DFT results

Q: What does HISS give for a Si vacancy with 2 N in place of 2 C beside it near the interface of nitrided SiO2 on the polar faces of 4H-SiC (3.2 Å into the 4H-SiC from interface 1, the Si face, (0001), of 4H-SiC against nitrided SiO2) (remark: one site in one model; a broken-symmetry spin state; the same calculation in HSE06 missed its lab check)?
A: The (0/-1) charge transition level above the VBM of 4H-SiC is 1.96 eV.